reaction Cu(CH3)* + H* → Cu* + CH4* on Al/Cu-terminated η2-CuAl(001) (axes b < c < a) by rev-vdW-DF2 => Cu-C bond length in the transition state (breaking bond) 2.10 Å, length of the forming C-H bond in the transition state 1.57 Å, magnitude of the imaginary vibrational wavenumber at the saddle point, slab kept rigid 1149 cm^-1, Q<sub>ads</sub>^TS (Bader, net) -0.78 e, zero-point vibrational energy correction to the forward reaction barrier 0.00 eV